| Formula | Symmetry | Case | Theory | Remark | Result |
|---|---|---|---|---|---|
| one Sr atom on free-standing monolayer 1H-MoSe2 with two neighbouring empty Se columns | - | - | r2SCAN+rVV10 | this method missed its lab check | binding energy (at its deepest site, against the free atom, positive if bound) 4.37 eV; energy relative to the free atom (at the transition state for passing through) -3.43 eV; energy relative to bulk Sr (at its deepest site) -2.39 eV; energy relative to bulk Sr (at the transition state for passing through) -1.45 eV; energy relative to an adatom on the pristine sheet (at its deepest site) -2.91 eV; energy relative to an adatom on the pristine sheet (at the transition state for passing through) -1.97 eV |
| Mo | Im-3m | Si-N pair (Si on Mo's site and interstitial N), 108-site supercell | RPBE on rescaled r2SCAN geometries | not checked against measurements; the interaction reaches far, so further shells and periodic images may matter | binding energy (of the most stable configuration found, positive if they attract) 0.603 eV |
| Cu | Fm-3m | Mn-Mn pair (Mn on Cu's site), 108-site supercell, 2.58 Å apart, on lattice sites 2.53 Å apart, sharing 4 host neighbours, antiparallel moments | PBEsol on rescaled r2SCAN geometries | the same calculation in r2SCAN missed its lab check on indium's pairs in Cu and Ag | binding energy (positive if they attract) 0.093 eV |
| Ru | No. 194 | F-O complex (off-center substitutional F at the Ru site, interstitial O), supercell of 96 sites, d(F–O) = 2.15 Å, no host neighbors in common, CN(F–Ru) = 3, CN(O–Ru) = 3 | DFT (r2SCAN) | not checked against measurements; may include binding to the vacancy beside F; the interaction reaches far, so further shells and periodic images may matter | binding energy (positive if they attract) 2.151 eV |
| Re/1H-MoSe2 free-standing monolayer with one Se2 double vacancy, both Se atoms of a column removed (one Re atom) | - | - | r2SCAN+rVV10 | this method missed its lab check | binding energy (at its deepest site, against the free atom, positive if bound) 5.03 eV; energy relative to the free atom (at the transition state for passing through) -3.68 eV; energy relative to bulk Re (at its deepest site) 2.93 eV; energy relative to bulk Re (at the transition state for passing through) 4.28 eV; energy relative to an adatom on the pristine sheet (at its deepest site) -3.71 eV; energy relative to an adatom on the pristine sheet (at the transition state for passing through) -2.36 eV |
| Rh | Fm-3m | Ti-O pair (Ti on Rh's site and interstitial O), 108-site supercell | DFT (r2SCAN) | not checked against measurements; the interaction reaches far, so further shells and periodic images may matter | binding energy (of the most stable configuration found, positive if they attract) 0.828 eV |
| lone Re adatom on a suspended h-BN sheet, one layer thick, with a tetravacancy of one N and its three neighbours, its 6 edge atoms each saturated with one H | - | - | r2SCAN+rVV10 | this method missed its lab check; a lower state that displaces an atom of the sheet isn't counted | binding energy (at its deepest site, against the free atom, positive if bound) 0.31 eV; energy relative to bulk Re (at its deepest site) 7.65 eV; energy relative to an adatom on the pristine sheet (at its deepest site) -0.09 eV |
| one Cd atom on free-standing graphene with a divacancy whose 4 rim atoms are replaced by N and O in turn | - | - | r2SCAN+rVV10 | this method missed its lab check; may not be converged | binding energy (at its deepest site, against the free atom, positive if bound) 0.26 eV; energy relative to the free atom (at the transition state for passing through) 1.05 eV; energy relative to bulk Cd (at its deepest site) 1.07 eV; energy relative to bulk Cd (at the transition state for passing through) 2.37 eV; energy relative to an adatom on the pristine sheet (at its deepest site) -0.08 eV; energy relative to an adatom on the pristine sheet (at the transition state for passing through) 1.22 eV |
| one Cr atom on free-standing pristine graphene, at 2% biaxial tension | - | - | RPBE on r2SCAN+rVV10 geometries | the same calculation in r2SCAN+rVV10 missed its lab check | binding energy (at its deepest site, against the free atom, positive if bound) 0.04 eV; energy relative to the free atom (at the transition state for passing through) 7.11 eV |
| one O atom on free-standing monolayer h-BN with a single B vacancy whose 3 rim atoms are replaced by O | - | - | rev-vdW-DF2 on r2SCAN+rVV10 geometries | barely checked against measurements | binding energy (at its deepest site, against the free atom, positive if bound) 2.09 eV; energy relative to ½ O2 (at its deepest site) 0.98 eV; energy relative to an adatom on the pristine sheet (at its deepest site) -0.15 eV |
| Co | Fm-3m | Mn-C pair (Mn on Co's site and interstitial C), 108-site supercell, 3.06 Å apart, sharing 3 host neighbours, C beside 6 Co | DFT (r2SCAN) | not checked against measurements; r2SCAN overstates cobalt's moment | binding energy (positive if they attract) 0.119 eV |
| RuAl | No. 221 | Si_Al + O_i defect complex, structure type: CsCl, supercell size: 108 sites | DFT (r2SCAN) | not checked against measurements | binding energy (of the most stable configuration found, positive if they attract) 0.001 eV |
| one Pt adatom on free-standing monolayer 1H-MoS2 with two S vacancies, one per face at the closest possible separation, under 2% biaxial tensile strain | - | - | rev-vdW-DF2 on r2SCAN+rVV10 geometries | the same calculation in r2SCAN+rVV10 missed its lab check | binding energy (at its deepest site, against the free atom, positive if bound) 5.64 eV; energy relative to an adatom on the pristine sheet (at its deepest site) -2.41 eV |
| single Pb atom on suspended single-layer InSe with one V_Se in the top face | - | - | rev-vdW-DF2 on r2SCAN+rVV10 geometries | the same calculation in r2SCAN+rVV10 missed its lab check | binding energy (at its deepest site, against the free atom, positive if bound) 2.32 eV; energy relative to the free atom (at the transition state for passing through) -1.11 eV; energy relative to an adatom on the pristine sheet (at its deepest site) -0.87 eV; energy relative to an adatom on the pristine sheet (at the transition state for passing through) 0.35 eV |
| one Sc atom on free-standing monolayer 1T-TiS2 with two S vacancies, one in each face and as close as they can be | - | - | RPBE on r2SCAN+rVV10 geometries | the same calculation in r2SCAN+rVV10 missed its lab check; the empty opening is metastable; at its deepest site the atom has taken the place of one Ti, which it pushed off | binding energy (at its deepest site, against the free atom, positive if bound) 5.06 eV; energy relative to an adatom on the pristine sheet (at its deepest site) 0.49 eV |
| single F atom on free-standing 1H-MoS2 (monolayer), two S vacancies, one per face, at the shortest possible distance | - | - | r2SCAN+rVV10 | barely checked against measurements | binding energy (at its deepest site, against the free atom, positive if bound) 4.68 eV; energy relative to ½ F2 (at its deepest site) -3.84 eV; energy relative to an adatom on the pristine sheet (at its deepest site) -3.30 eV |
| single Cs atom on freestanding 1H-WSe2 monolayer with two adjacent Se vacancies in the top Se layer | - | - | rev-vdW-DF2 on r2SCAN+rVV10 geometries | the same calculation in r2SCAN+rVV10 missed its lab check | binding energy (at its deepest site, against the free atom, positive if bound) 2.36 eV; energy relative to the free atom (at the transition state for passing through) 7.39 eV; energy relative to an adatom on the pristine sheet (at its deepest site) -1.24 eV; energy relative to an adatom on the pristine sheet (at the transition state for passing through) 8.51 eV |
| single Sc atom on freestanding 1T-PtS2 monolayer with one S vacancy in the top S layer | - | - | RPBE on r2SCAN+rVV10 geometries | the same calculation in r2SCAN+rVV10 missed its lab check; at its deepest site the atom has taken the place of one Pt, which it pushed off; a lower state that displaces an atom of the sheet isn't counted | binding energy (at its deepest site, against the free atom, positive if bound) 5.41 eV; energy relative to an adatom on the pristine sheet (at its deepest site) -1.77 eV |
| CuAl2 | No. 140 | Mn_Cu + F_i defect complex, structure: θ phase, supercell size: 96 sites | RPBE on rescaled r2SCAN geometries | not checked against measurements; the functionals find different magnetic states | binding energy (of the most stable configuration found, positive if they attract) 0.007 eV |
| Al | Fm-3m | Mo-O pair (Mo on Al's site and interstitial O), 108-site supercell | RPBE on rescaled r2SCAN geometries | not checked against measurements; may not be converged with the k-mesh | binding energy (of the most stable configuration found, positive if they attract) 0.042 eV |
| single N atom on a freestanding 1H-WS2 monolayer with one S vacancy in the top surface | - | - | rev-vdW-DF2 on r2SCAN+rVV10 geometries | barely checked against measurements | binding energy (at its deepest site, against the free atom, positive if bound) 6.49 eV; energy relative to ½ N2 (at its deepest site) -1.37 eV; energy relative to an adatom on the pristine sheet (at its deepest site) -5.25 eV |
| one Ga atom on suspended single-layer 1H-WS2 with one O substituting for S on the upper side | - | - | r2SCAN+rVV10 | this method missed its lab check | binding energy (at its deepest site, against the free atom, positive if bound) 1.34 eV; energy relative to the free atom (at the transition state for passing through) 4.43 eV; energy relative to bulk Ga (at its deepest site) 1.69 eV; energy relative to bulk Ga (at the transition state for passing through) 7.46 eV; energy relative to an adatom on the pristine sheet (at its deepest site) -0.38 eV; energy relative to an adatom on the pristine sheet (at the transition state for passing through) 5.39 eV |
| one Si atom on isolated single-layer h-BN with a tetravacancy (N + 3 nearest neighbours) whose 6 rim atoms are O-substituted | - | - | HSE06-D3(BJ) on r2SCAN+rVV10 geometries | barely checked against measurements | binding energy (at its deepest site, against the free atom, positive if bound) 0.57 eV; energy relative to an adatom on the pristine sheet (at its deepest site) 0.21 eV |
| Ir | No. 225 | complex of substitutional Ru_Ir with off-centre O_Ir, 108-site supercell, pair separation 4.56 Å, lattice-site separation 3.85 Å, no common host neighbors, O coordinated by 3 Ir | PBEsol on rescaled r2SCAN geometries | the same calculation in r2SCAN missed its lab check on indium's pairs in Cu and Ag; may include binding to the vacancy beside O | binding energy (positive if they attract) -0.026 eV |
| Cd/1H-MoTe2 free-standing monolayer with one Te2 double vacancy, both Te atoms of a column removed (one Cd atom) | - | - | HSE06+rVV10 on r2SCAN+rVV10 geometries | the same calculation in r2SCAN+rVV10 missed its lab check; at its deepest site the atom has taken the place of one Mo, which it pushed off | binding energy (at its deepest site, against the free atom, positive if bound) 1.56 eV; energy relative to an adatom on the pristine sheet (at its deepest site) -1.28 eV |
| one Cl atom on free-standing graphene with a 21.8° tilt boundary of pentagons and heptagons | - | - | RPBE-D3(0) on r2SCAN+rVV10 geometries | barely checked against measurements; a lower site may be missing | binding energy (at its deepest site, against the free atom, positive if bound) 1.06 eV; energy relative to ½ Cl2 (at its deepest site) 0.24 eV; energy relative to an adatom on the pristine sheet (at its deepest site) -0.07 eV |
| one Sb atom on substrate-free monolayer 1H-MoTe2 with one vacant Mo site | - | - | rev-vdW-DF2 on r2SCAN+rVV10 geometries | the same calculation in r2SCAN+rVV10 missed its lab check | binding energy (at its deepest site, against the free atom, positive if bound) 3.30 eV; energy relative to the free atom (at the transition state for passing through) -1.21 eV; energy relative to an adatom on the pristine sheet (at its deepest site) -2.72 eV; energy relative to an adatom on the pristine sheet (at the transition state for passing through) -0.63 eV |
| one Ca atom on substrate-free monolayer 1H-MoSe2 with one vacant Mo site | - | - | r2SCAN+rVV10 | this method missed its lab check | binding energy (at its deepest site, against the free atom, positive if bound) 6.36 eV; energy relative to the free atom (at the transition state for passing through) -4.14 eV; energy relative to bulk Ca (at its deepest site) -4.12 eV; energy relative to bulk Ca (at the transition state for passing through) -1.91 eV; energy relative to an adatom on the pristine sheet (at its deepest site) -4.93 eV; energy relative to an adatom on the pristine sheet (at the transition state for passing through) -2.72 eV |
| one selenium atom on free-standing monolayer hexagonal BN with a four-atom pore made by removing one B and its three neighbours | - | - | r2SCAN+rVV10 | barely checked against measurements | binding energy (at its deepest site, against the free atom, positive if bound) 4.39 eV; energy relative to an adatom on the pristine sheet (at its deepest site) -3.94 eV |
| one Y atom on free-standing pristine monolayer InSe | - | - | rev-vdW-DF2 on r2SCAN+rVV10 geometries | the same calculation in r2SCAN+rVV10 missed its lab check; a lower state that displaces an atom of the sheet isn't counted | binding energy (at its deepest site, against the free atom, positive if bound) 3.54 eV |
| one Pb atom on free-standing monolayer 1H-WSe2 with two neighbouring Se vacancies in the upper face | - | - | HSE06+rVV10 on r2SCAN+rVV10 geometries | the same calculation in r2SCAN+rVV10 missed its lab check | binding energy (at its deepest site, against the free atom, positive if bound) 3.41 eV; energy relative to the free atom (at the transition state for passing through) 2.66 eV; energy relative to an adatom on the pristine sheet (at its deepest site) -2.46 eV; energy relative to an adatom on the pristine sheet (at the transition state for passing through) 3.61 eV |
| one Si atom on free-standing graphene with a six-atom hole (one ring) whose 6 rim atoms are replaced by O | - | - | HSE06-D3(BJ) on r2SCAN+rVV10 geometries | barely checked against measurements | binding energy (at its deepest site, against the free atom, positive if bound) 2.78 eV |